Within DFT (r2SCAN), ScTiRu₂(3 1 1) (Fm3̄m) is found to have a surface energy σ of 2.5 J/m2. Within Boltzmann equation in r²SCAN+U, with Mg's mass set to 40.1, Mg₄VO₅ (R3̄m) (temperature: 300, mass of: Mg, mass: 40.1) is found to have a mean relative phonon linewidth at 300 K (BTE, r2SCAN+U, one element's mass changed) of 1.05 %, a fraction of κ_L due to wave-like tunneling at 300 K from the r2SCAN+U Boltzmann transport equation with one element's atomic mass altered of 2.34 %, a proportion of heat-carrying phonon scattering caused by 4-phonon interactions at 300 K (Peierls-Boltzmann equation, r2SCAN with a Hubbard U correction, one element assigned a different mass) of 8.0 % and a phonon mean free path at 50% cumulative lattice thermal conductivity at 300 K (BTE, r2SCAN+U, one element's mass changed) of 46.8 nm. CaGeF6 (R-3) was studied in DFT (r2SCAN), where its volumetric mass density equals 3.31 g/cm^3, its E_hull (compound itself excluded from the hull) equals -39 meV atom⁻¹ and its E_coh equals 4.68 eV/atom. Sr₃CrSe₅ (P6₃/mcm) was studied in DFT (r2SCAN), where its E_f equals -1.7 eV/atom. Mo was studied in linear response in r²SCAN, where its electron-phonon mass enhancement parameter λ at the r2SCAN level, after any spin-orbit coupling correction equals 0.43. ZnBe₂Te₃ (Cc) was studied in DD-r²SCANH with spin-orbit coupling, where its computed bandgap energy equals 2.8 eV. HgGaSbTe (R3m) was studied in hybrid DFT (HSE06) (remark: without spin-orbit coupling), where its computed bandgap energy equals 0.1 eV. SrAl2O4 (P21/c) was studied in DFT (r2SCAN), where its magnetization M equals 0.0 Bohr magnetons per atom. Within r²SCAN, for the best-conducting or the mean polarisation, ZrMoSi (Pnma) (remark: above a zero of ε1 at 1.19 eV that is too damped to count) is found to have a first plasmon energy E_p (best-conducting or mean polarisation) of 19.77 eV. Within DFT (r2SCAN), V3Sn (Cmcm) is found to have a hyperbolic bandwidth of 0.00 eV, a C* value in CIELAB colour space of 3, a CIE L* of 78.1, a CIELAB a* of 2, a CIELAB yellow-blue coordinate b* of 2 and a lowest of the three principal plasma energies of 2.46 eV. Within DFT (r2SCAN), CuMn₂S₄(2 1 1) (Fd3̄m) is found to have a surface energy σ of 0.7 J/m2. Within DFT (r2SCAN), Na2CdIn (F-43m) is found to have a volumetric mass density of 4.72 g/cm^3, an E_hull (compound itself excluded from the hull) of 1 meV atom⁻¹, an E_coh of 1.60 eV/atom and a DOS at E_F of 0.35 per eV per atom. CsLaZnTe3 (Cmcm) was studied in r²SCAN+rVV10, where its static ε_r equals 11. SmLuO₃ (Pnma) was studied in hybrid DFT (HSE06) (remark: 4f levels left out), where its computed bandgap energy equals 6.2 eV. The (104) surface of Mn3Co4Al (I4/mmm) was studied in DFT (r2SCAN), where its work function equals 4.3 eV. Within r²SCAN+rVV10, La₄InSb₂ (I4̄2d) is found to have a modulus of elasticity in shear of 28 GPa and an elastic modulus (E) of 71 GPa.